Computed values

Task: estimate the r²SCAN+D3(BJ) result for Li2AuSn (space group F-43m) (remark: doubtful: it includes the strain energy of another functional's geometry).
Answer: E_f -0.58 eV per atom

Q: What does MACE-MPA-0+D3(BJ) (machine-learned potential) give for TiCO4 (space group P6_3mc)?
A: The E_f is -2.03 eV per atom.

Q: What does DFT-LDA give for AlB5N6 (space group Amm2) (remark: doubtful: it includes the strain energy of another functional's geometry)?
A: The E_f is -1.25 eV per atom.

Task: estimate the LAK result for zirconium silicate (space group F-43m).
Answer: E_f -3.27 eV per atom
In experiments on ZrSiO4 (zircon, I41/amd), the formation enthalpy is -2034.2 kJ/mol (298.15 K).